When the gas-phase reaction Ba(OH)2 → Ba(OH) + OH is calculated with PBE0-D3(BJ), the Ba-O distance to the leaving ligand in the reactant is 2.255 Å, the total Wiberg-Mayer bond order to the leaving ligand is 0.34, the relaxed force constant of the bond that breaks is 178 N/m, the Bader charge on the leaving ligand in the reactant is -0.81 e and the electronic dissociation energy to unrelaxed fragments is 434 kJ/mol.